Calculated properties

alpha-GaF$_{3}$, (11$\bar{2}$0) facet, terminated by half a plane of F, with half a plane of F and F beneath by r2SCAN meta-GGA → outward relaxation of surface F atoms relative to the slab center -0.23 angstrom
NaLiB$_{2}$N$_{2}$H$_{10}$ [P$\bar{1}$, no. 2], point defect S$_{N}$, 2i site at (0.11, 0.76, 0.14) by HSE06 hybrid DFT → E(−1/+1) - E$_{VBM}$ 3.92 eV, E$_{CBM}$ - E(−1/+1) 1.64 eV
MgGa2F6 [C2/c], (11-1) surface, ending in F (out of MgF) over Mg (out of MgF) and 3 F, from the bulk band edges by r2SCAN meta-GGA → electron affinity χ 3.6 eV
SiO2, C migration by the vacancy mechanism, α-quartz, on O's site, paired with a vacancy of O, charge -2 by RPA+ on r²SCAN's orbitals (remark: The r2SCAN search in the smaller supercell gave a path whose top lies 0.4 eV above this path's highest saddle in that same cell; In r2SCAN a form with the empty site further from the guest, or the host further rearranged, lies up to 0.8 eV below the lowest compact form; The r2SCAN search in 72 sites also met a path whose top is at only about 4.2 eV; The lowest form's or the saddle's largest moves, in the smaller cell and then in HSE06, add up to over 0.8 Å, so HSE06's value is less sure; this method missed its lab check) → ΔE$_{m}$ ([0 0 1] direction) 4.38 eV
beta-Ga2O3 [C2/m], Be on Ga's site next to Ti on Ga's site by r2SCAN meta-GGA → lowest total energy found for defects 4.47 Å apart minus that of the nearest pair in the 0 charge state 0.33 eV
TmNiGa$_{4}$ [Cmcm, no. 63], (100) facet, TmNiGa$_{4}$-terminated, with TmNiGa$_{4}$ beneath by r2SCAN meta-GGA → γ$_{surf}$ 1.2 J/m²
BaPdS$_{2}$ [Cmcm, no. 63], point defect Pd$_{i}$, in the growth environment that most promotes this defect by r²SCAN+rVV10 with HSE06 band edges (remark: further charges may be stable) → formation energy for E$_{F}$ in the middle of the band gap 0.86 eV
TlTi5Se8 [C2/m], (010) surface, ending in TlTi5Se8 over TlTi5Se8 by r2SCAN meta-GGA → workfunction 4.6 eV